Crystal & Symmetry & Case & Functional & Remark & Result \\
\hline
a 3-atom Cu cluster on Ir(111) & - & lowest heaped or upright form & r²SCAN+rVV10 & - & shortest Cu-Cu bond length in the cluster 2.31 Å; d_min to surface Ir 2.51 Å; net Bader charge of the cluster 0.43 e; ms of the cluster (Hirshfeld, net) 0.0 μ_B; adhesion energy relative to the free cluster frozen in its supported geometry (positive = bound) 6.10 eV \\
adsorbed 1,3-C6H8 (cyclohexadiene) on Mo(321) & - & chd: 1,3-cyclohexadiene & RPBE//rev-vdW-DF2 & the same calculation in rev-vdW-DF2 missed its lab check on binding energies & adsorption free energy in the harmonic approximation at 200 °C and 10 Pa -0.38 eV; adsorption free energy in the harmonic approximation at 300 °C and 10 Pa -0.11 eV; adsorption free energy in the harmonic approximation at 400 °C and 10 Pa 0.16 eV \\
gaseous Al(CF3)3 & - & - & PBE0-D3(BJ) & - & central-atom-to-ligand Al-C distance 2.020 Å; IAO atomic charge at the Al centre 1.00 e; q(Al) of the central atom from Bader analysis 2.29 e \\
amorphous 1:1:2 indium-gallium-zinc oxide & - & Zn atom (bonded to 4 O; 2.92 Å from the defect) at interstitial H (charge -1; as H on metal; nearest metals In at 1.8 Å, In at 1.9 Å, Zn at 2.2 Å, Zn at 2.9 Å and Zn at 3.2 Å) & HSE06 on r²SCAN geometries & such values missed their lab check; a learned potential made the glass; usually not the lowest form at this charge; includes a lasting rearrangement of the glass & ⁶⁷Zn NMR quadrupolar coupling parameter C_Q 23.1 MHz \\
interstitial O in amorphous InGaZnO4 of low density (5.53 g/cm³) & - & mean over 3 sites with 1 In + 1 Ga + 1 Zn around the defect's anion, Fermi level at the conduction band minimum, against ½O2 & HSE06 & a learned potential made the glass; not checked against measurements, and a related check on crystals missed & E_form, charge state -2 -1.36 eV \\
single W atom on free-standing graphene with a six-atom vacancy (one ring removed) whose 6 edge atoms are substituted by N & - & - & rev-vdW-DF2 on r²SCAN+rVV10 geometries & the same calculation in r2SCAN+rVV10 missed its lab check & E_ads at the most favorable site, referenced to the isolated atom, positive for binding 6.03 eV; energy relative to an adatom on the pristine sheet at its deepest site -5.36 eV \\
gas-phase reaction GeMe3(NHtBu) → GeMe3(NH2) + Me2C=CH2 & - & - & PBE0-D3(BJ) & - & magnitude of the imaginary frequency at the transition state 950 cm⁻¹; dTS(C-H), breaking bond 1.738 Å; dTS(N-C), breaking bond 1.588 Å; transition-state N-H bond length (bond being formed) 1.127 Å \\
c-BP & - & C_P defect, charge -1, defect conc. 1E20 cm-3, w/o free-carrier scattering & r²SCAN + T-matrix and Boltzmann transport & this method missed its lab check on dopants that give free carriers & κ_lat(200 K) 641 W/(m·K); κ_lat(400 K) 257 W/(m·K); κ_lat(600 K) 164 W/(m·K) \\
buckled-dimer Si0.5Ge0.5(100)p(2×2) surface without adsorbates & - & surface Ge atom (bonded to H and 3 Si; 0.4 Å below the adsorbate-free surface's top heavy atom) beside reacted HCl (split into Cl (on Si) and H (on Ge)), surface coverage 0.82 nm⁻² & r²SCAN ΔSCF on r²SCAN+rVV10 geometries & one random arrangement of the alloy; a 3p hole stands in for the 3d one; other products may be lower & Ge 3d5/2 core-electron binding energy (CEBE) from the adsorbate-free substrate's vacuum level on a scale anchored to one measured line 34.18 eV; germanium 3d5/2 core-electron binding energy shift (ΔCEBE) from the same level in the substrate 0.26 eV; initial-state contribution to the Ge 3d5/2 core-level shift relative to the substrate peak 0.05 eV; core-hole screening contribution to the Ge 3d5/2 BE shift relative to the substrate signal 0.21 eV \\
gas-phase dissociative ionization e⁻ + nBuOH → CH3CH2CH2CH2O⁺ (rearranged) + H + 2 e⁻ & - & parent molecule: 1-butanol & B2GP-PLYP-D3(BJ)//ωB97X-D3(BJ) & this method's mean absolute error is over its lab check's limit & minimum energy thermochemically required for the reaction at 0 K 10.36 eV \\
beta-N4Si3 & P63/m, No. 176 & H_i–B_Si pair, charge -1, spin 1/2, about C1 symmetry, nucleus: Si with 4 N at 1.73 to 1.74 Å, 2.79 Å from the atom with the most spin & r²SCAN on HSE06 geometries & this charge is never the stable one & atomic spin population (Voronoi partitioning) -0.001 electrons \\
(11-20) 180° domain wall in wurtzite MgS & - & armchair domain wall between opposite polarities, -3% biaxial strain transverse to the polar axis & r²SCAN+rVV10 & not checked against measurements; small changes of the gap are unreliable & calculated band gap (of a single domain, on the supercell's k-mesh) 4.21 eV; calculated band gap (with the walls, on the supercell's k-mesh) 4.27 eV; valence band edge relative to the single-domain value -0.02 eV; CBM relative to the single-domain CBM 0.04 eV \\
NiSi & Pnma, No. 62 & Zn_Ni defect, chemical-potential range limited by precipitation of the pure elements or by vacancies forming spontaneously, without other compounds as competing phases & r2SCAN & not checked against measurements & solution energy of Zn under Ni-rich conditions, relative to bulk Zn 2.28 eV; solution energy of Zn under Si-rich conditions, relative to bulk Zn 1.33 eV \\
reaction Al(C2H5)2(Cp)* → Al(C2H5)2* + (Cp)* on Al/Co-terminated CoAl(110) & - & - & r²SCAN+rVV10//rev-vdW-DF2 & the same calculation in rev-vdW-DF2 missed its lab check; the program warned about an electronic state; no saddle was found on the path; the slab's lower magnetic state isn't used & barrier along the proposed path, relative to the adsorbed reactant 0.73 eV; energy of the highest point on the proposed path relative to the gas-phase reactant -2.88 eV \\
diamond cubic Si & Fd-3m & S on Si's site next to interstitial N, charge +1, atom: S with 3 Si at 2.30 to 2.33 Å, part of the defect & PBEsol ΔSCF on r²SCAN geometries & such values missed their lab check, which had only other elements; one k-point can split like atoms by about 0.3 eV; less sure, as charge may have moved towards the hole & S 2p core-level binding energy shift relative to substitutional S on the Si site in charge state 0 0.44 eV \\
ceria (CeO2) & Fm-3m & interstitial Al, with chemical potentials relative to the elements of 0 eV for Al & r²SCAN with HSE06 band edges & a lower state may be missing; not checked against measurements & formation energy in the +3 charge state with the Fermi level at the valence band maximum -8.03 eV; formation energy with the Fermi level at midgap -2.58 eV \\